{"formula": "Al2O3 on In0.5Ga0.5As(110)", "case": "Al atom (bonded to 1 F at 1.74 Å and 4 O at 1.82 to 1.89 Å; bonded to the added F; 2.4 Å into the amorphous Al2O3 from the interface) at an As dangling bond (backed by two Ga and one In) with added F (charge 0; 0.3 Å into the amorphous Al2O3 from the interface) in a stack", "xc": "HSE06 ΔSCF", "remark": "atoms' shifts narrowly missed their lab check; one small model of the interface; the alloy is an ordered stand-in; the passivant doesn't stay bonded at the defect; the defect has rebonded away from its first site; the frozen core made Al's shifts 12% off in test molecules", "aluminum 2p binding energy minus its average over the interior of the amorphous Al₂O₃ lacking the defect [eV]": -0.62}
{"formula": "amorphous In-Ga-Zn oxide (In:Ga:Zn = 1:3:2)", "case": "O atom (bonded to 1 In, 1 Ga and 1 Zn; 3.52 Å from the defect) at an O vacancy holding one H (charge +1; as H on metal; the missing O was bonded to 2 Ga and 1 Zn; nearest metals Ga at 1.8 Å, Ga at 1.9 Å, Zn at 2.2 Å, Ga at 2.9 Å and Zn at 3.4 Å)", "xc": "r2SCAN meta-GGA", "remark": "not checked against measurements; a learned potential made the glass; without the cell's charged background, about 0.2 eV higher per unit of positive charge; with the core hole its sign may differ", "initial-state O 1s core-level shift (CLS) from the mean O binding energy in the defect-free film [eV]": -0.46, "initial-state O 1s core-level binding energy shift relative to the same atom in the defect-free structure [eV]": 0.00}